r2SCAN predicts that delafossite YCuO<sub>2</sub> in R-3m has a modulus of rigidity (G) of 36 GPa and an E-modulus of 100 GPa.
r2SCAN predicts that beta-Li3PO4 in Pmn21 has a modulus of rigidity (G) of 45.8 GPa and an E-modulus of 115 GPa.
r²SCAN+rVV10 predicts that Na2 Ni1 O12 Ti5 in Pm has a modulus of rigidity (G) of 28 GPa and an E-modulus of 76 GPa.
r2SCAN predicts that chalcopyrite ZnGeAs<sub>2</sub> has a modulus of rigidity (G) of 44 GPa and an E-modulus of 109 GPa.
r2SCAN predicts that Cd1 Te2 in Pa-3 has a modulus of rigidity (G) of 16 GPa and an E-modulus of 43 GPa.
r2SCAN predicts that CeNi2Al3 in P6/mmm has a modulus of rigidity (G) of 78 GPa and an E-modulus of 190 GPa.
PBE gives elpasolite Cs2NaBiF6 a modulus of rigidity (G) of 15 GPa and an E-modulus of 38 GPa.
r²SCAN+rVV10 gives B2 Nd1 O8 Tc1 in P1 a modulus of rigidity (G) of 25 GPa and an E-modulus of 63 GPa.
r2SCAN gives Ce2 In1 Ni2 in P4/mbm a modulus of rigidity (G) of 33.1 GPa and an E-modulus of 88 GPa.
r²SCAN+rVV10 gives F6 Si1 Sr1 in R-3m a modulus of rigidity (G) of 37 GPa and an E-modulus of 95 GPa.
r2SCAN predicts that Mg1 Mn2 Ru1 in F-43m has a modulus of rigidity (G) of 49 GPa and an E-modulus of 129 GPa.
r2SCAN gives As1 Na2 Tl1 in Fm-3m a modulus of rigidity (G) of 21 GPa and an E-modulus of 52 GPa.
r²SCAN+rVV10 gives GdBO3 in P21/m a modulus of rigidity (G) of 43 GPa and an E-modulus of 117 GPa.
r²SCAN+rVV10 gives LiZnI3 in C2221 a modulus of rigidity (G) of 6 GPa and an E-modulus of 17 GPa.
PBE gives B2 HfPd a modulus of rigidity (G) of 26 GPa and an E-modulus of 75 GPa.
PBE predicts that LiAlSi in F-43m has a modulus of rigidity (G) of 55 GPa and an E-modulus of 128 GPa.
r²SCAN+U predicts that MnVO3F3 in R3 has a modulus of rigidity (G) of 61.1 GPa and an E-modulus of 138 GPa.
r²SCAN+rVV10 gives Ca1 O4 Tl2 in Fd-3m a modulus of rigidity (G) of 27 GPa and an E-modulus of 76 GPa.
r2SCAN predicts that Mn1 Si4 V1 in P4/mmm has a modulus of rigidity (G) of 138 GPa and an E-modulus of 330 GPa.
r²SCAN+rVV10 predicts that Ba1 Be1 O2 in I4/mcm has a modulus of rigidity (G) of 36 GPa and an E-modulus of 92 GPa.
r2SCAN gives As3 Li7 Pd2 in P3m1 a modulus of rigidity (G) of 34 GPa and an E-modulus of 87 GPa.
r²SCAN+rVV10 gives Ac1 Ge1 Zn1 in P-6m2 a modulus of rigidity (G) of 55 GPa and an E-modulus of 131 GPa.
r²SCAN+rVV10 predicts that Cs3W5S10F3 in P-1 has a modulus of rigidity (G) of 19 GPa and an E-modulus of 49 GPa.
r2SCAN gives NaBiV2O6 in I4mm a modulus of rigidity (G) of 33 GPa and an E-modulus of 84 GPa.